Calculated properties

Task: estimate the MACE-MPA-0 (machine-learned potential) result for V<sub>2</sub>CoNiSi<sub>8</sub> (C2/m).
Answer: E<sub>form</sub> -0.26 eV atom⁻¹

Q: What does MACE-MPA-0 (machine-learned potential) give for HfRhSi (P-62m)?
A: The E<sub>form</sub> is -1.05 eV atom⁻¹.

Q: What does LDA give for an isolated sheet of ZrSnS<sub>2</sub>Se<sub>2</sub> (Pm) (1L) (remark: doubtful: it includes the strain energy of another functional's geometry)?
A: The E<sub>form</sub> is -0.85 eV atom⁻¹.

Task: estimate the MACE-MPA-0 (machine-learned potential) result for In<sub>4</sub>Ga<sub>2</sub>P<sub>3</sub>Sb<sub>2</sub>As (Cm).
Answer: E<sub>form</sub> -0.20 eV atom⁻¹

Task: estimate the r2SCAN+rVV10 result for Zr<sub>2</sub>TiN<sub>3</sub> (I4/mmm) (remark: doubtful: it includes the strain energy of another functional's geometry).
Answer: E<sub>form</sub> -2.02 eV atom⁻¹

Q: What does r2SCAN give for YScN<sub>2</sub> (P4/mmm) (remark: doubtful: it includes the strain energy of another functional's geometry)?
A: The E<sub>form</sub> is -2.03 eV atom⁻¹.

Q: What does PBEsol give for MgZn3Si4O12 (C2)?
A: The E<sub>form</sub> is -2.47 eV atom⁻¹.

Task: estimate the PBE result for Be<sub>2</sub>YN<sub>2</sub>Br (P-6m2).
Answer: E<sub>form</sub> -0.79 eV atom⁻¹

Task: estimate the r2SCAN result for HfZrTiN<sub>3</sub> (Imm2).
Answer: E<sub>form</sub> -1.89 eV atom⁻¹

Task: estimate the SevenNet-0 (machine-learned potential) result for RbF (rubidium fluoride) (Fm-3m).
Answer: E<sub>form</sub> -2.65 eV atom⁻¹
Experiment gives it a formation enthalpy of -2.89 eV/atom (298 K).

Q: What does PBE give for Mg<sub>2</sub>ZnHgSeTe<sub>3</sub> (Aem2)?
A: The E<sub>form</sub> is -0.64 eV atom⁻¹.

Q: What does r2SCAN give for HfTa<sub>2</sub>C<sub>3</sub> (Immm) (remark: doubtful: it includes the strain energy of another functional's geometry)?
A: The E<sub>form</sub> is -0.91 eV atom⁻¹.

Q: What does PBE+D3(BJ) give for TeS<sub>2</sub> (tellurium disulfide) (C2)?
A: The E<sub>form</sub> is -0.04 eV atom⁻¹.

Task: estimate the PET-OMat-S (machine-learned potential) result for ZrTi<sub>3</sub>Li<sub>4</sub> (I4mm).
Answer: E<sub>form</sub> 0.10 eV atom⁻¹

Task: estimate the PBEsol result for Ti<sub>2</sub>TaCo<sub>9</sub> (P4/mmm).
Answer: E<sub>form</sub> -0.28 eV atom⁻¹

Task: estimate the PBEsol result for PtPdGeSi (P2<sub>1</sub>/m) (remark: doubtful: it includes the strain energy of another functional's geometry).
Answer: E<sub>form</sub> -0.56 eV atom⁻¹

Task: estimate the LDA result for PtPdSi<sub>2</sub> (Pmn2<sub>1</sub>).
Answer: E<sub>form</sub> -0.69 eV atom⁻¹

Task: estimate the SevenNet-0 (machine-learned potential) result for Sn<sub>3</sub>ZnO<sub>4</sub> (Pmm2) (remark: doubtful: it includes the strain energy of another functional's geometry).
Answer: E<sub>form</sub> -1.26 eV atom⁻¹

Task: estimate the PBE+D3(BJ) result for HfZrSe<sub>2</sub>Te<sub>2</sub> (Pm).
Answer: E<sub>form</sub> -1.10 eV atom⁻¹

Task: estimate the LDA result for BaHf2O6Sr (P4/mmm).
Answer: E<sub>form</sub> -3.78 eV atom⁻¹

Q: What does SevenNet-0 (machine-learned potential) give for Mn2PtNi9 (Cmmm)?
A: The E<sub>form</sub> is -0.07 eV atom⁻¹.

Q: What does rVV10 give for Sn<sub>2</sub>S<sub>2</sub>SeTe (Cm)?
A: The E<sub>form</sub> is -0.29 eV atom⁻¹.

Task: estimate the PBE result for HfMoN<sub>2</sub> (P-6m2) (remark: doubtful: it includes the strain energy of another functional's geometry).
Answer: E<sub>form</sub> -0.93 eV atom⁻¹

Task: estimate the r2SCAN result for TaMoN2 (P-3m1).
Answer: E<sub>form</sub> -0.79 eV atom⁻¹